Computed values

At the DFT (r2SCAN) level, the recoil ejection of GaCl from the surface of initially bare amorphous InGaZnO$_{4}$, then with 7.7 HCl per nm² added (kick along the outward normal to the group GaCl as a whole with ligands that it shared with its neighbours, which has 3 Ga-O, 1 Ga-Cl and 1 Cl-Zn bonds to the surface and whose Ga lies 4.11 Å below the highest atom, 1.16 nm² cell at 0 K) (remark: a learned potential made the glass) shows a mean Bader charge on the bonded Cl neighbors before the kick of -0.61 e, a mean Bader charge on the bonded O neighbors before the kick of -1.28 e and a mean Bader charge on the bonded Zn neighbors before the kick of 1.32 e.